matlockite-type GdOCl by r2SCAN (remark: without LO-TO splitting) => ω_max(Γ) 497 1/cm
PbCo2(HPO3)3 (Cm, No. 8) by r2SCAN+U (remark: without LO-TO splitting) => ω_max(Γ) 2551 1/cm
calcium lutetium oxide (CaLu2O4) (Pnma, No. 62) by r2SCAN (remark: without LO-TO splitting) => ω_max(Γ) 664 1/cm
KSrAsO4·8H2O (I41md) by r2SCAN (remark: without LO-TO splitting) => ω_max(Γ) 3537 1/cm
barium titanium ruthenium oxide (Ba10TiRu4O20) (Fmm2, No. 42) by r2SCAN (remark: without LO-TO splitting) => ω_max(Γ) 563 1/cm
calcium zirconium fluoride (Ca5Zr3F22) (P21212, No. 18) by r2SCAN (remark: without LO-TO splitting) => ω_max(Γ) 589 1/cm
Mn15O20Br6 (Fm-3m) by r2SCAN+U (remark: without LO-TO splitting) => ω_max(Γ) 689 1/cm
MnPt5 intermetallic (Cmmm, No. 65) by r2SCAN (remark: without LO-TO splitting) => ω_max(Γ) 215 1/cm
hexagonal elpasolite Cs2NaAlF6 (R-3m, No. 166) by r2SCAN (remark: without LO-TO splitting) => ω_max(Γ) 624 1/cm
sodium chromium oxide (NaCr3O8) (C2/m, No. 12) by r2SCAN+U (remark: without LO-TO splitting) => ω_max(Γ) 1043 1/cm
La2As4O9 (P-1, No. 2) by r2SCAN (remark: without LO-TO splitting) => ω_max(Γ) 823 1/cm
tungsten oxide (WO3) (Im-3, No. 204) by r2SCAN (remark: has imaginary modes; without LO-TO splitting) => ω_max(Γ) 1025 1/cm
BaZn(SO4)2 (P-3) by r2SCAN (remark: without LO-TO splitting) => ω_max(Γ) 1165 1/cm
Ag2HgSiTe2Se2 (C2, No. 5) by r2SCAN+rVV10 (remark: without LO-TO splitting) => ω_max(Γ) 413 1/cm
C10H8CdN6S2 (Cmce) by r2SCAN+rVV10 (remark: without LO-TO splitting) => ω_max(Γ) 3211 1/cm
NaMgBO3 (C2/c, No. 15) by r2SCAN (remark: without LO-TO splitting) => ω_max(Γ) 1267 1/cm